{"compound": "CH2 adsorbed on Ir(111) with an Cl precoverage of 7.8 nm⁻²", "system": "slab cell with a surface area of 1.03 nm²", "method": "r2SCAN+rVV10//rev-vdW-DF2", "remark": "the same calculation in rev-vdW-DF2 missed its lab check on clean surfaces; the layer rearranges into a higher form than its reference, and a lower one may exist; the search may have missed a lower arrangement of the layer", "formation energy w.r.t. CH4(g) + H2(g) [eV]": 1.47}
{"compound": "O vacancy close to the GaN(0001)/HfO2 interface", "system": "3.7 Å into amorphous HfO2 from interface 1 (Ga face, (0001), of GaN), site bonded to 3 Hf, EF at the GaN VBM, relative to O2 molecules", "method": "HISS", "remark": "one site in one model; includes a wider rearrangement of the stack; not converged with the cell's size; a lower structure may be missing; not checked against measurements", "ΔHf (q = +2) [eV]": -2.16}
{"compound": "Ga vacancy near the interface of SiO2 on the polar faces of Al0.25Ga0.75N", "system": "3.2 Å into the Al0.25Ga0.75N from interface 1, the metal face, (0001), of Al0.25Ga0.75N against SiO2, at a site bonded to 4 N, Fermi level at the VBM of Al0.25Ga0.75N, against α-Ga", "method": "DFT-HSE06", "remark": "one site in one model; a broken-symmetry spin state; a hybrid's energy for a metal is a doubtful reference; not checked against measurements", "ΔHf (q = +1) [eV]": 6.75}
{"compound": "cyclo[CH2CH2CHCHCH2CHCHCH] adsorbed on Al/Cu-terminated θ-CuAl2(101)", "method": "optB88-vdW//rev-vdW-DF2", "remark": "the same calculation in rev-vdW-DF2 missed its lab check", "formation energy w.r.t. CH4(g) + H2(g) [eV]": 7.67}